RhAsS (P213) by PET-OMat-S (machine-learned potential) → energy of formation -0.61 eV/atom
Ba4Zn6TlGaSn8 (I-42m) by PBEsol → energy of formation -0.43 eV/atom
Ba2Sr2Zn (I4/mmm) by MS-B86bl (remark: doubtful: it includes the strain energy of another functional's geometry) → energy of formation -0.06 eV/atom
ordered AlP0.4As0.6 (Imm2) by WC (remark: doubtful: it includes the strain energy of another functional's geometry) → energy of formation -0.51 eV/atom
Ta5W4Zn (P4/mmm) by HSE06 (remark: doubtful: it includes the strain energy of another functional's geometry) → energy of formation -0.07 eV/atom
ScTi2PtN (I4/mcm) by PET-OMAD-S (machine-learned potential) → energy of formation -1.39 eV/atom
LaNi2Pt2Ga6 (Amm2) by SevenNet-0 (machine-learned potential) → energy of formation -0.66 eV/atom
ZnCd3STe3 (R3m) by SCAN (remark: doubtful: it includes the strain energy of another functional's geometry) → energy of formation -0.52 eV/atom
CdSnO3 (Pnma) by r2SCAN → energy of formation -1.64 eV/atom
Hf6NiGa2 (P-62m) by LAK (remark: doubtful: it includes the strain energy of another functional's geometry) → energy of formation -0.38 eV/atom
ordered ZnSe0.75Te0.25 (I-42m) by HSE06 → energy of formation -0.79 eV/atom
Ti2Co3Pt3 (R-3m) by PBEsol → energy of formation -0.58 eV/atom
LaIrPdGa2 (P4/nmm) by PET-OMAD-S (machine-learned potential) (remark: doubtful: it relaxed to a cell whose proportions differ from the given one's by over 8%) → energy of formation -0.77 eV/atom
NaLiTe (P-62m) by SevenNet-0 (machine-learned potential) → energy of formation -0.99 eV/atom
ordered Mg0.2Zn0.8Zr (P4/mmm) by GAM (remark: doubtful: it includes the strain energy of another functional's geometry) → energy of formation -0.16 eV/atom
Ga2Al5P4Sb3 (R3m) by HSE06 → energy of formation -0.42 eV/atom